Computed values

r2SCAN shifted to the HSE06 gap with spin–orbit coupling run on ordered Ba0.5Ca0.5Bi2O4 (R3m, no. 160) finished: no(589 nm) = 2.65, index of refraction along c at a wavelength of 589 nm = 2.80
DFT-r2SCAN run on magnesium nickel silicide (MgNi2Si) (Pnma, no. 62) finished: number of electrons in occupied 3d states per Ni atom = 9.0, normalized first moment of the occupied Ni 3d projected density of states about EF = -1.99 eV, number of electrons in occupied 3p states per Si atom = 3.5, normalized first moment of the occupied Si 3p projected density of states about EF = -4.09 eV
r2SCAN+rVV10 run on barium gold arsenide (BaAu4As2) (C2/m, no. 12) finished: number of electrons in occupied 5p states per Ba atom = 6.0, normalized first moment of the occupied Ba 5p projected density of states about EF = -13.76 eV, number of electrons in occupied 5d states per Au atom = 9.6, normalized first moment of the occupied Au 5d projected density of states about EF = -4.49 eV, number of electrons in occupied 4s states per As atom = 1.8, normalized first moment of the occupied As 4s projected density of states about EF = -11.05 eV
DFT-r2SCAN run on Mg3CuSn intermetallic (Pmma, no. 51) finished: hyperbolic spectral bandwidth Δ(ħω) = 0.00 eV, ⟨ε2^inter⟩ (800–2500 nm) = 46
r2SCAN+rVV10 run on copper indium telluride (Cu2InTe3) (Cc, no. 9) finished: elastic constant C11 = 85.2 GPa, elastic constant C12 = 43.8 GPa, elastic constant C13 = 40.4 GPa, elastic constant C22 = 83.4 GPa, elastic constant C23 = 40.6 GPa, elastic constant C33 = 86.3 GPa
DFT-r2SCAN run on Sc5RuAl2 (Pbam) finished: unscreened Drude plasma energy = 2.32 eV, smallest eigenvalue of the unscreened plasma frequency tensor = 2.00 eV, lowest plasmon excitation energy = 13.71 eV, −ε1/ε2 at 633 nm = 0.06, absorptance averaged over the solar spectrum in the opaque limit = 44 %, luminous transmittance of a 10 nm thick film = 26 %
r2SCAN with spin–orbit coupling run on CdPdF4 (I4/mcm) finished: r2SCAN gap with SOC = 1.37 eV
r2SCAN+rVV10 run on C12H8Ag3N3O7 (P-1) finished: elastic constant C11 = 24.5 GPa, elastic constant C12 = 17.0 GPa, elastic constant C13 = 15.3 GPa, elastic constant C22 = 28.4 GPa, elastic constant C23 = 17.3 GPa, elastic constant C33 = 162 GPa